formula & symmetry & functional & result \\
\hline
Cd$_2$Mg$_3$ZnS$_6$ & Cm & PBEsol & total (electronic + ionic) dielectric constant 8.0 \\
Ti$_2$CuPd$_5$ & I4/mmm & PET-OMat-S (machine-learned potential) & θ$_D$ from elastic constants 365.9 K \\
MgWRh$_2$ & Cmmm & HSE06 & N(E) within ~0.4 eV of E$_F$ 0.470 states/eV per atom \\
Al3PAsSb & C2221 & AM05 & calculated E$_g$^dir 1.189 eV \\